cubic PtNi$_7$ (Fm$\bar{3}$m); r²SCAN; volumetric mass density: 11.15 g/cm3; signed distance to the hull of all other phases (positive above): 10 meV atom⁻¹; cohesive energy per atom: 4.82 eV atom⁻¹; total density of states (TDOS) at E$_F$: 1.11 per eV per atom
ZnMn$_3$N antiperovskite; r²SCAN; volumetric mass density: 6.59 g/cm3; signed distance to the hull of all other phases (positive above): -19 meV atom⁻¹; total density of states (TDOS) at E$_F$: 0.54 per eV per atom
Sc12Ni5Al (Immm); r²SCAN; phonon-limited resistivity at 300 K along the most conductive direction (r2SCAN): 128.91 μΩ·cm
hexagonal Re$_3$W (P$\bar{6}$m2); r²SCAN; net magnetization: 0.00 μB/atom